We ran DFT-PBEsol on As(P) (site 1 of 2) in Al3P2Sb [P3m1] (site fraction 1/18) and found that its energy of substitution is 0.19 eV.